| formula | space group | system | method | remark | result |
|---|---|---|---|---|---|
| Ga replacing As near the interface of Al<sub>2</sub>O<sub>3</sub> on As-terminated GaAs(001) | - | 6.5 Å into the GaAs from interface 2, the lower As-terminated (001) face of GaAs against Al2O3, at a site bonded to 4 Ga | HISS | one site in one model; the same calculation in HSE06 missed its lab check | defect transition level (-1/-2) above E<sub>V</sub> of GaAs 0.96 eV |
| pre-reaction complex of the gas-phase insertion IrH(PF<sub>3</sub>)<sub>4</sub> + SiH<sub>2</sub> → Ir(SiH<sub>3</sub>)(PF<sub>3</sub>)<sub>4</sub> | - | calculated as a singlet | PBE0-D3(BJ)//ωB97X-D3(BJ) | not checked against measurements | H<sub>rel</sub> (298 K, separated reactants as zero) -75.0 kJ mol⁻¹ |
| HF-induced Ge-Ge bond breaking in Ge(GeH<sub>3</sub>)(OH)<sub>2</sub>-GeH<sub>3</sub> (a germanium cluster model) in water | - | extra explicit waters: 4, etchant: 1 M, mechanism: associative | ωB97M-V/SMD//B3LYP-D4 | this method missed its lab check; ωB97M-V's barriers for Ge and SiGe are far above those from measured etch rates | free energy of activation ΔG<sub>act</sub> (25 °C, max. rise from reactants or any prior minimum) 129.5 kJ mol⁻¹; log10 of the pseudo-first-order Eyring rate constant per bond in s⁻¹ at 25 °C and 1 mol/L etchant -9.9; log10 of the dilute-limit bimolecular TST rate constant per bond in M⁻¹ s⁻¹ at 25 °C -9.9 |
| amorphous 3:1:1 indium-gallium-zinc oxide | - | In atom (bonded to 5 O; 2.63 Å from the defect) at an O vacancy (charge +2; the missing O was bonded to 3 In and 1 Zn; nearest metals Zn at 2.1 Å, In at 2.3 Å, In at 2.4 Å, In at 2.6 Å and Ga at 3.8 Å) | r2SCAN meta-GGA | not checked against measurements; a learned potential made the glass; without the cell's charged background, about 0.2 eV higher per unit of positive charge; with the core hole its sign may differ | ΔE<sub>B</sub>(In 1s, initial state) with respect to the pristine-film In average 0.43 eV; initial-state contribution to the In 1s binding energy shift, referenced to the same atom with no defect present 0.51 eV |
| HfO<sub>2</sub>:Al,P (9.38 and 9.38 cat%, respectively) in the monoclinic P21/c phase | - | no applied stress, one SQS realization with cell contents Hf<sub>26</sub>Al<sub>3</sub>P<sub>3</sub>O<sub>64</sub> | DFT-LDA | - | one third of the trace of the static dielectric tensor at fixed strain 16.5; smallest principal component of the clamped static dielectric tensor 14.2; intermediate principal clamped static permittivity ε^S 16.0; largest principal static relative permittivity ε^S 19.2 |
| wurtzite ZnO | P6<sub>3</sub>mc | complex formed by silicon replacing zinc and magnesium replacing zinc, Cs-symmetric defect, net charge +2 | RPBE at r2SCAN's lattice | further local modes may be missing | ⟨d(Si–O)⟩ over 4 O neighbors of the defect Si 1.668 Å; ⟨d(Mg–O)⟩ over 3 O neighbors of the defect Mg 1.939 Å |
| H<sub>2</sub>O* + F* → HF* + OH* on Al/Cu-terminated θ-CuAl<sub>2</sub>(101) | - | - | harmonic transition-state theory on RPBE//rev-vdW-DF2 | - | lg(k<sub>rev</sub>/s⁻¹) at 300 °C, site-normalised, unit coverages 13.1 |
| a 6-layer stack of WSe2 in AbA BcB AbA CaC BcB CaC stacking | - | sites lettered from the bottom, anions in capitals | r2SCAN+rVV10 | not checked against measurements | layer 6 character of the valence-band maximum (bottom layer = 1) 0.00 %; conduction band minimum at 0.56 of the way along Γ–K relative to the top vacuum level -3.818 eV; proportion of the conduction-band-edge state localised in layer 1 from the bottom 1 %; proportion of the conduction-band-edge state localised in layer 2 from the bottom 4 %; proportion of the conduction-band-edge state localised in layer 3 from the bottom 14 %; proportion of the conduction-band-edge state localised in layer 4 from the bottom 31 % |
| amorphous oxide of In and Zn in the atomic ratio 1:2 | - | O atom (neighbours Zn at 1.90 Å (which has 5 O), Zn at 1.99 Å (5 O), In at 2.12 Å (6 O), In at 2.27 Å (5 O)), quenched structure 7, no defects | LAK ΔSCF on r2SCAN geometries | not checked against measurements; a learned potential made the glass | O 1s XPS binding energy shift vs. the mean over O atoms in the defect-free film 0.00 eV |
| amorphous oxide of Ga and Zn in the atomic ratio 1:5 | - | Zn atom (bonded to 4 O; 3.56 Å from the defect) at an O vacancy holding one H (charge -1; as H on metal; the missing O was bonded to 1 Ga and 3 Zn; nearest metals Ga at 1.6 Å, Zn at 1.7 Å, Zn at 2.1 Å, Zn at 2.2 Å and Zn at 3.0 Å) | LAK on r2SCAN geometries | such values missed their lab check; a learned potential made the glass; it may ionize in a larger cell; metals trap two of the electrons, and in HSE06 such forms are almost never as stable as charge +1 | ⁶⁷Zn quadrupolar coupling constant C_Q 34.2 MHz |
| cleavage of H<sub>2</sub>O<sub>2</sub>* into OOH* and H* on the (111) face of iridium predosed with 2.5 Me-amd per square nanometre | - | 1.61 nm² cell, Me-amd: N,N'-dimethylacetamidinate | harmonic transition-state theory on r2SCAN+rVV10//rev-vdW-DF2 | the same calculation in rev-vdW-DF2 missed its lab check on clean surfaces' barriers | log₁₀ of the forward rate constant k<sub>f</sub> (s⁻¹) at 200 °C 9.2; log₁₀ of the forward rate constant k<sub>f</sub> (s⁻¹) at 300 °C 9.6; log₁₀ of the forward rate constant k<sub>f</sub> (s⁻¹) at 400 °C 9.9 |
| HI* dissociation into H* and I* on F-covered Mo(110) (10.7 F atoms nm⁻²) | - | in-plane cell area 1.12 nm² | harmonic transition-state theory on r2SCAN+rVV10//rev-vdW-DF2 | the same calculation in rev-vdW-DF2 missed its lab check on clean surfaces' barriers; the layer rearranges into a higher form than its reference, and a lower one may exist; the layer has a lower arrangement that the search missed; the saddle is mainly another motion than the bond's breaking | lg(k<sub>rev</sub>/s⁻¹) at 300 °C, site-normalised, unit coverages -7.2 |
| rutile SnO<sub>2</sub> | - | phosphorus replacing oxygen, 1×10²⁰ cm⁻³ defects in the +3 charge state, P displaced on relaxation into an interstitial–vacancy-like pair, without phonon–carrier scattering | r2SCAN + T-matrix and Boltzmann transport | this method missed its lab check on dopants that give free carriers; the defect's scattering is probably a little low | average phonon-defect relaxation rate 1/τ at 1.5 THz, force-constant change only 24 ns⁻¹; average phonon-defect relaxation rate 1/τ at 2 THz, force-constant change only 160 ns⁻¹; average phonon-defect relaxation rate 1/τ at 3 THz, force-constant change only 190 ns⁻¹; average phonon-defect relaxation rate 1/τ at 4 THz, force-constant change only 170 ns⁻¹; average phonon-defect relaxation rate 1/τ at 6 THz, force-constant change only 180 ns⁻¹; average phonon-defect relaxation rate 1/τ at 8 THz, force-constant change only 180 ns⁻¹ |
| extra B atom at an interstitial site in an Ru(0001)/a-Al<sub>2</sub>O<sub>3</sub>/Ru(0001) sandwich | - | distance to the outermost electrode plane 1.5 Å, interface 1, sheet density 10.5×10¹³ cm⁻² | HSE06 hybrid DFT | one site in one model; run without spin; not checked against measurements | formation energy at the electrode's Fermi level (against α-rhombohedral B) -1.44 eV |
| α-cristobalite SiO2(101) with 4.9 single silanols per nm² | - | reaction O-Zr(NEtMe)(OH)2* + H2O → O-Zr(OH)3* + HNEtMe (co-reactant's ligand exchange; following O-H* + Zr(NEtMe)4 → O-Zr(NEtMe)3* + HNEtMe and then O-Zr(NEtMe)3* + H2O → O-Zr(NEtMe)2(OH)* + HNEtMe and then O-Zr(NEtMe)2(OH)* + H2O → O-Zr(NEtMe)(OH)2* + HNEtMe; the grafted Zr is bonded to one O and one OH of the surface), 1.63 nm² cell | RPBE//r2SCAN+rVV10 | not checked against measurements | E(pre-reaction complex) − E(surface) − E(gas-phase reactant) -0.08 eV; net energy change from isolated reactants to isolated products -0.73 eV; reaction energy ΔE<sub>r</sub> before product desorption, referenced to the separated reactants -0.75 eV; ΔE for desorption of the volatile product 0.02 eV |
| clean GaAs(110) surface after uptake of 8.9 O atoms/nm² | - | reaction H2O(g) → O(surface) + H2(g), surface area of 1.35 nm² per cell | HSE06//r2SCAN+rVV10 | r2SCAN+rVV10 missed its lab check on metals; a rebuilt layer, which a real surface needn't reach | average ΔE of reaction over the coverage range from zero to the present coverage 0.23 eV |
| amorphous 2:1:3 indium-gallium-zinc oxide | - | In atom (bonded to 4 O; 3.90 Å from the defect) at an O vacancy (charge 0; the missing O was bonded to 3 In; nearest metals In at 1.9 Å, In at 2.0 Å, In at 2.6 Å, Ga at 2.7 Å and Ga at 3.2 Å) | HSE06 on r2SCAN geometries | such values missed their lab check, which had only other elements; a learned potential made the glass | nuclear quadrupole interaction constant C_Q(¹¹⁵In) -127 MHz |
| amorphous oxide of In and Ga in the atomic ratio 1:2 | - | Ga atom (bonded to 4 O; 2.33 Å from the defect) at interstitial H (charge -1; as H on metal; nearest metals In at 1.8 Å, Ga at 2.3 Å, Ga at 2.5 Å, In at 3.0 Å and In at 3.1 Å) | r2SCAN meta-GGA | such values missed their lab check; a learned potential made the glass; usually not the lowest form at this charge | ⁷¹Ga quadrupole coupling C_Q (eQV_zz/h) 14.5 MHz; asymmetry parameter η of the electric field gradient tensor 0.71 |
| amorphous 1:1:2 indium-gallium-zinc oxide | - | O atom (bonded to 1 In, 1 Ga and 1 Zn; 3.00 Å from the defect) at an O vacancy (charge +2; the missing O was bonded to 1 In, 1 Ga and 1 Zn; nearest metals In at 2.2 Å, Ga at 2.3 Å, Zn at 2.4 Å, Zn at 3.2 Å and Zn at 3.3 Å) | r2SCAN meta-GGA | not checked against measurements; a learned potential made the glass; without the cell's charged background, about 0.2 eV higher per unit of positive charge; with the core hole its sign may differ | ΔE<sub>B</sub>(O 1s, initial state) with respect to the pristine-film O average 0.41 eV; initial-state contribution to the O 1s binding energy shift, referenced to the same atom with no defect present 0.68 eV |
| polar Pca2₁ Hf<sub>0.5</sub>Zr<sub>0.5</sub>O<sub>2</sub> containing Ba on 3.12% of cation sites together with compensating O-site vacancies on 1.56% of O sites | - | film constrained in plane to the (001) net of the polar phase, biaxially strained by +3%, own lowest-energy orientation, alloy modeled by one Zr<sub>16</sub>Hf<sub>15</sub>BaO<sub>63</sub> SQS | r2SCAN+rVV10 | not checked against measurements | shortest pseudocubic lattice parameter 4.964 Å; intermediate edge length of the pseudocubic cell 5.194 Å; length of the longest pseudocubic cell edge 5.430 Å |
| the reaction Si2H6* → 2 SiH3* on Si-terminated Mo3Si(110) precovered with 8.9 Si per nm² | - | 1.35 nm² cell | RPBE//rev-vdW-DF2 | not checked against measurements | energy of reaction with all species adsorbed separately -1.17 eV |
| Si on Ru's site in amorphous Ru50Zr50 | - | mean over sites | RPBE on r2SCAN geometries | not checked against measurements; a learned potential made the glass; sites were chosen for an easy hop of the host's atom | E<sub>bind</sub> to an adjacent Ru vacancy (> 0 for attraction) -0.01 eV; migration energy for exchange with a neighbouring Ru vacancy 1.35 eV |
| N_O-H complex near the a-SiO<sub>2</sub>/a-InGaZnO<sub>4</sub> interface | - | 1.1 Å from interface 2 on the amorphous InGaZnO<sub>4</sub> side | HSE06 hybrid DFT | one site in one model; a metastable level; the glass itself may hold the carrier; the passivant doesn't stay bonded at the defect; the defect moves or rebonds away from this site; includes a wider rearrangement of the stack; an unsure charge correction; its depth differs with its charge; this method missed its lab check | (+5/+4) charge transition level above the VBM of amorphous InGaZnO<sub>4</sub> 2.34 eV; (+4/+2) charge transition level above the VBM of amorphous InGaZnO<sub>4</sub> 1.86 eV |
| amorphous oxide of In and Zn in the atomic ratio 2:1 | - | In atom (bonded to 6 O; to 5 O without the defect; 2.86 Å from the defect) at an O vacancy holding two H (charge +2; as one H on metal and a hydroxyl; the missing O was bonded to 4 In; nearest metals In at 1.9 Å, In at 2.4 Å, In at 2.5 Å, In at 2.9 Å and Zn at 3.5 Å) | r2SCAN meta-GGA | not checked against measurements; a learned potential made the glass; without the cell's charged background, about 0.2 eV higher per unit of positive charge; with the core hole its sign may differ | ΔE<sub>B</sub>(In 1s, initial state) with respect to the pristine-film In average 0.44 eV; initial-state contribution to the In 1s binding energy shift, referenced to the same atom with no defect present 0.47 eV |
| amorphous HfO<sub>2</sub> surface at a coverage of 6.7 F atoms per nm² | - | surface O atom (bonded to 3 Hf, and to Ti of the adsorbate; 3.2 Å below the adsorbate-free surface's top heavy atom) beside intact adsorbed TiCl4, areal coverage of 0.84 per square nanometer | r2SCAN ΔSCF on r2SCAN+rVV10 geometries | its lab check passed, but had no case like this; one small patch, and a learned potential made the glass; the surface is metastable, as it has a lower form; a bond of the surface opens | O 1s core ionization energy (relative to the vacuum level of the surface with no adsorbate, calibrated using one experimental peak) 535.91 eV; ΔBE(O 1s) vs. the substrate peak 0.28 eV; initial-state term of ΔE<sub>B</sub>(O 1s) relative to the substrate line 0.53 eV; final-state (screening) contribution to the O 1s binding energy shift from the substrate line -0.25 eV |
| reaction Ni(EtCp)* → Ni(cyclo[C(CHCH3)CHCHCHCH])* + H* on Ni/Si-terminated NiSi(010) (axes b < a < c) | - | - | harmonic transition-state theory on rev-vdW-DF2 | this method missed its lab check on barriers; the barrier may be too low, as DFT didn't follow the whole path | log₁₀ of the forward rate constant k<sub>f</sub> (s⁻¹) at 200 °C 7.5; log₁₀ of the forward rate constant k<sub>f</sub> (s⁻¹) at 300 °C 8.5; log₁₀ of the forward rate constant k<sub>f</sub> (s⁻¹) at 400 °C 9.2 |
| c-Si | - | complex formed by gallium on a lattice site and gold on a lattice site, charge +1, spin 1/2, about Cs symmetry, nucleus: Ga with 3 Si at 2.39 to 2.40 Å and 1 Au at 2.64 Å, part of the defect, 4.08 Å from the atom with the most spin | HSE06 hybrid DFT | the isotropic part lacks core polarization | isotropic hyperfine parameter a(⁶⁹Ga) -29.3 MHz; Ga-69 dipolar hyperfine constant A<sub>dip</sub> (A∥ = A<sub>iso</sub> + 2A_dip) 5.81 MHz |
| Hf | P6<sub>3</sub>/mmc | under (10-10)[-12-10] shear, all other stress components relaxed | GGA-PBEsol | - | true shear stress at a shear strain of 14% 3.13 GPa |
| bare Cu(111) surface | - | surface Cu atom (bonded to 9 Cu, and to O of the adsorbate; 0.1 Å above the adsorbate-free surface's top heavy atom) beside intact adsorbed POCl3, areal coverage of 1.14 per square nanometer | r2SCAN ΔSCF on r2SCAN+rVV10 geometries | its lab check passed, but had no case like this; at best metastable, as a reacted form is lower | Cu 2p3/2 BE (vs. E<sub>F</sub>, one-point calibration to experiment) 932.46 eV; ΔBE(Cu 2p3/2) vs. the substrate peak -0.34 eV; initial-state term of ΔE<sub>B</sub>(Cu 2p3/2) relative to the substrate line -0.38 eV; final-state (screening) contribution to the Cu 2p3/2 binding energy shift from the substrate line 0.04 eV |
| rocksalt MgO | - | complex formed by a missing oxygen atom and lithium replacing magnesium, charge 0, spin 1/2, about C4v symmetry, nucleus: O with 5 Mg at 2.06 to 2.10 Å and 1 Li at 2.15 Å, 4.78 Å from the atom with the most spin, mean of 4 alike | PBEsol on HSE06 geometries | - | isotropic ¹⁷O hyperfine constant A<sub>iso</sub> -11.0 MHz; A<sub>dip</sub>(¹⁷O) (A∥ = A<sub>iso</sub> + 2A_dip) -2.00 MHz; ¹⁷O NQCC -0.50 MHz; site spin magnetisation (Voronoi-cell integration) 0.014 electrons |
| rhombohedral LaAlO<sub>3</sub> | - | hafnium replacing aluminum | r2SCAN meta-GGA | - | shortest Hf–O separation, defect charge +1 2.01 Å; off-center displacement of Hf (charge state +1) 0.00 Å |
| the gas-phase abstraction Co(EtCp)2 + CH3 → Co(cyclo[C(CHCH3)CHCHCHCH])(EtCp) + CH4 | - | - | ωB97X-D3(BJ) | - | activation entropy ΔS‡ at 298 K and 1 bar (triplet pathway, relative to isolated reactants) -127.1 J/(mol K); zero-point correction to the triplet barrier height measured from the separated reactants -4.1 kJ mol⁻¹ |